Compound & Symmetry & Method & Result \\
\hline
Ga1 In5 Rh6 & Cmmm, orthorhombic & r²SCAN & resistivity times mean free path along worst axis 17.2 ×10⁻¹⁶ Ω m² \\
Ge3 Nb2 Zr3 & P63/mcm, hexagonal & r²SCAN & absorption of a small sphere in water (400 to 700 nm) 14 μm²/μm³; absorption of a small sphere in water (700 to 1350 nm) 4.3 μm²/μm³ \\
B1 Hf2 Se1 & R-3m, rhombohedral & r²SCAN & mean Bader basin volume (Hf) 13.4 Å³; mean Bader basin volume (B) 16.9 Å³; mean Bader basin volume (Se) 24.4 Å³ \\
NaFeGe2O6 & C2/c & r2SCAN+U & electron mass (at 21° from [101]) 21 m_e \\
Bi2 Ni1 Sc6 & P-62m, hexagonal & r²SCAN & magnetisation 0.24 T; spin polarisation at Fermi level 36 % \\
Bi1 Gd3 O3 & C2/m, monoclinic & r2SCAN shifted to the HSE06 gap & refractive index at 589 nm (at 13° from a) 3.09; refractive index at 589 nm (along b) 3.62; refractive index at 589 nm (at 41° from c) 4.00 \\
CrVMoO7 & P-1 & r2SCAN+U & electrons per atom (filled shells, O 2p) 4.8; band centre from the valence band top (filled shells, O 2p) -3.11 eV \\
Y4AuZn3 & P4/mmm & r²SCAN & mean Bader charge (Y) 1.55 e; mean Bader charge (Au) -1.85 e; mean Bader charge (Zn) -1.45 e \\
Cs3SbF8 & P63mc & HSE & calculated band gap 5.1 eV \\
Cu1 Ga5 Ni6 & Cmmm, orthorhombic & r²SCAN & mean Bader basin volume (Ni) 11.9 Å³; mean Bader basin volume (Cu) 11.3 Å³; mean Bader basin volume (Ga) 11.7 Å³ \\
YSc3Cu4 & P4/mmm & r²SCAN & mean Bader basin volume (Y) 15.8 Å³; mean Bader basin volume (Sc) 11.9 Å³; mean Bader basin volume (Cu) 22.9 Å³ \\
Mo1 V2 W3 & C2/m, monoclinic & r²SCAN & colour CIELAB (L*) 80; colour CIELAB (a*) 2; colour CIELAB (b*) 1; colour CIELAB (C*) 2 \\